Computed values

Within r2SCAN+rVV10, Ca2 Ge1 S2 Se2 (space group Ama2, orthorhombic) is found to have a cell volume per atom of 24.1 Å^3/atom.
MgGaAlTe₄ (magnesium gallium aluminum telluride) (space group I4̄, tetragonal) was studied in r2SCAN, where its cell volume per atom equals 32.8 Å^3/atom.
the Sr-Zn compound SrZn (space group Pnma, orthorhombic) was studied in r2SCAN+rVV10, where its cell volume per atom equals 30.8 Å^3/atom.
ordered RaHf₀.₇₅Ti₀.₂₅O₃ (space group P4/mmm, tetragonal) was studied in HSE06, where its cell volume per atom equals 14.5 Å^3/atom.